Simulation summary

According to r2SCAN, Ti$_3$GeO$_8$ (space group C222) has an electronic permittivity by r2SCAN of 5.42.
According to r2SCAN, Y$_2$SO$_6$ (space group P2$_1$2$_1$2$_1$) has an electronic permittivity by r2SCAN of 3.80.
At the r2SCAN level, Mg$_3$In$_2$S$_6$ (space group R3) shows an electronic permittivity by r2SCAN of 4.44.
At the r2SCAN level, Ca$_3$Ge$_2$As$_4$ (space group P2$_1$/c) shows an electronic permittivity by r2SCAN of 10.37.
At the r2SCAN level, Mg2ZnS3 (space group Cc) shows an electronic permittivity by r2SCAN of 4.24.
According to r2SCAN, BeIn$_2$Te$_4$ (space group I$\bar{4}$) has an electronic permittivity by r2SCAN of 8.69.
At the r2SCAN level, Sr$_2$In$_2$SnS$_7$ (space group P2$_1$/m) shows an electronic permittivity by r2SCAN of 6.69.
At the r2SCAN level, TlVO$_3$ (space group Pbcm) shows an electronic permittivity by r2SCAN of 4.29.
At the r2SCAN level, SrAg$_2$GeS$_4$ (space group I$\bar{4}$2m) shows an electronic permittivity by r2SCAN of 6.03.
At the r2SCAN level, Sr$_3$MoN$_4$ (space group C2/c) shows an electronic permittivity by r2SCAN of 4.83.
According to r2SCAN, Sr$_6$CdHf(BO$_3$)$_6$ (space group R$\bar{3}$) has an electronic permittivity by r2SCAN of 3.12.
At the r2SCAN level, Sc$_3$InO$_6$ (space group Cmc2$_1$) shows an electronic permittivity by r2SCAN of 4.61.
At the r2SCAN level, Y2SeO6 (space group P212121) shows an electronic permittivity by r2SCAN of 3.90.
According to r2SCAN, KCu$_2$TaSe$_4$ (space group Ama2) has an electronic permittivity by r2SCAN of 5.57.
According to r2SCAN, NaZn2InTe4 (space group I-42m) has an electronic permittivity by r2SCAN of 7.08.
According to r2SCAN, SrBi2O6 (space group P-31m) has an electronic permittivity by r2SCAN of 4.06.